{"formula": "MoGaF6", "sg": "R-3", "case": "(01-12)-oriented surface, F-terminated, with 2 F beneath", "xc": "r2SCAN+U", "filled surface states above valence top [eV]": 1.01, "empty surface states below conduction bottom [eV]": 0.28, "tensile surface stress averaged over directions [N/m]": 0.2}
{"formula": "Y6W0.5Te0.5O12", "sg": "R-3", "case": "random solid solution", "xc": "r²SCAN", "energy of formation [eV per atom]": -3.51}
{"formula": "CuSi2P3", "sg": "Cc", "case": "Mg on Cu's site, in the growth that favours it most", "xc": "r2SCAN with HSE06 band edges", "remark": "further charges may be stable", "formation energy with Fermi level in mid gap [eV]": 0.68}
{"formula": "zinc-blende ZnS", "case": "Ag_Zn–H_i center", "xc": "HSE", "net spin moment (charge +1) [μB]": 1, "net spin moment (charge 0) [μB]": 0, "net spin moment (charge -2) [μB]": 0}
{"formula": "Co2FeO4", "sg": "Imma", "case": "(011) surface, ending in half a plane of Fe over Co", "xc": "r2SCAN+U", "surface energy [J/m²]": 1.80}
{"formula": "Na4GeO4 (sodium orthogermanate)", "sg": "P-1", "case": "N_O, 2i Wyckoff site with reduced coordinates (0.35, 0.85, 0.93)", "xc": "HSE", "transition level above valence band (+1/0) [eV]": 1.21, "transition level below conduction band (+1/0) [eV]": 3.45, "transition level above valence band (0/-1) [eV]": 3.24, "transition level below conduction band (0/-1) [eV]": 1.42}
{"formula": "trirutile-type lithium hexafluorogermanate", "case": "As_Ge", "xc": "HSE", "transition level above valence band (+1/-1) [eV]": 5.41, "transition level below conduction band (+1/-1) [eV]": 3.40}
{"formula": "Al2Ni6Tm3", "sg": "Im-3m", "case": "(211)-oriented surface, terminated by a half layer of Al, with Tm beneath", "xc": "r²SCAN", "tensile surface stress averaged over directions [N/m]": 0.7}
{"formula": "Ti6AuGa", "sg": "Pm-3", "case": "(100) surface, ending in Ti2Ga over Ti", "xc": "r²SCAN", "work function [eV]": 4.07}
{"formula": "Sr2YbReO6", "sg": "Fm-3m", "case": "(111) surface, ending in Yb over SrO3", "xc": "r²SCAN", "work function [eV]": 2.40}
{"formula": "Li2CdSiS4", "sg": "Pmn21", "case": "S vacancy, site 4b at 0.22 0.83 0.88", "xc": "DD-RSH-CAM", "remark": "further charges may be stable", "transition level above valence band (-1/-2) [eV]": 4.58, "transition level below conduction band (-1/-2) [eV]": 0.19}
{"formula": "NASICON-type RbSn2P3O12", "case": "Sn_i", "xc": "DD-RSH-CAM", "remark": "further charges may be stable", "transition level above valence band (+4/+2) [eV]": 2.53, "transition level below conduction band (+4/+2) [eV]": 5.79, "transition level above valence band (+2/0) [eV]": 5.45, "transition level below conduction band (+2/0) [eV]": 2.87}
{"formula": "CuAu-I Ga0.5Al0.5As", "case": "neutral V_As, arsenic chemical potential at its upper limit", "xc": "r²SCAN", "defect formation energy [eV]": 4.17}
{"formula": "mawbyite (PbFe2As2O10H2)", "case": "(201)-oriented surface, O-terminated, with 2 O beneath", "xc": "r2SCAN+U", "moment within spheres of topmost atoms (Fe) [μB]": 3.92}
{"formula": "N-niobium pentoxide", "case": "(20-1)-oriented surface, terminated by O (out of NbO), with Nb (out of NbO2), 2 O (out of NbO2), Nb (out of NbO) and 2 O beneath", "xc": "r²SCAN", "surface energy [J/m²]": 0.75}
{"formula": "CdHg2Se2S", "sg": "Cmc2_1", "case": "(001)-oriented surface, terminated by a half layer of Cd, with Se2S beneath", "xc": "r2SCAN+rVV10", "work function [eV]": 5.79}
{"formula": "MgO", "sg": "Fm-3m", "case": "N on O's site", "xc": "r2SCAN with HSE06 band edges", "unpaired electrons (charge +2)": 3, "unpaired electrons (charge +1)": 2, "unpaired electrons (charge 0)": 1, "unpaired electrons (charge -1)": 0.00}
{"formula": "ordered Ba0.25Sr0.25Ca0.5Te", "sg": "P2/m", "case": "(111)-oriented surface, BaSrCa2Te4-terminated, with BaSrCa2Te4 beneath", "xc": "r2SCAN+rVV10", "surface energy [J/m²]": 0.42}
{"formula": "Cs2Al2As2O7", "sg": "Imm2", "case": "(011) surface, ending in half a plane of O over Cs", "xc": "r²SCAN", "mean surface energy [J/m²]": 0.86, "mean tensile surface stress averaged over directions [N/m]": 0.2}
{"formula": "NaKGeO3", "sg": "Pna2_1", "case": "(100)-oriented surface, terminated by Na (out of KNaGeO), with O, KGeO (out of KNaGeO), O, O and KNaGeO beneath", "xc": "r²SCAN", "outer atoms move out from slab middle (Na) [Å]": 0.12}
{"formula": "Sn2Ag3Ge3P6", "sg": "I-43m", "case": "(110)-oriented surface, terminated by a half layer of Ag, with Ag2Sn2P2 beneath", "xc": "r²SCAN", "work function [eV]": 4.43}
{"formula": "In4CdP4Se", "sg": "R3m", "xc": "r2SCAN+rVV10", "energy above hull [meV/atom]": 11, "cohesive energy [eV/atom]": 3.30, "density [g/cm³]": 4.94}
{"formula": "Sc0.125Lu0.875VO4", "sg": "I4_1/amd", "case": "random solid solution", "xc": "r²SCAN", "volume [Å³ per atom]": 12.6}
{"formula": "Heusler InZrNi2", "case": "(100)-oriented surface, terminated by a half layer of Ni, with ZrIn beneath", "xc": "r²SCAN", "work function [eV]": 4.26}